DFT results

Q: What does r²SCAN give for Mg₃Ag₄Zn₄ (I4/mmm)?
A: The calculated VBM–CBM gap is 0.00 eV.

Task: estimate the r²SCAN result for CrNi₆Cu (P4/mmm).
Answer: magnetic moment at the Cr site -2.38 μ_B

Task: estimate the r²SCAN result for HfFeRhGa (F4̄3m).
Answer: max. atomic-sphere spin moment ms 1.08 μ_B

Task: estimate the r²SCAN+rVV10 result for Na₂GeSe₃ (P2₁/c).
Answer: C11 33.7 GPa, C12 6.9 GPa, C13 13.6 GPa, C22 39.0 GPa, C23 12.8 GPa and C33 41.5 GPa